Simulation summary

B5Bi2As2Sb (space group No. 160), under biaxial strain of +1% in the (0001) plane by PBEsol -> minimum optical phonon frequency ω_min at the Γ point (imaginary modes negative) 49.75 1/cm
NbW (space group No. 227), -2% strain applied along the [001] axis by r2SCAN -> minimum optical phonon frequency ω_min at the Γ point (imaginary modes negative) 170.4 1/cm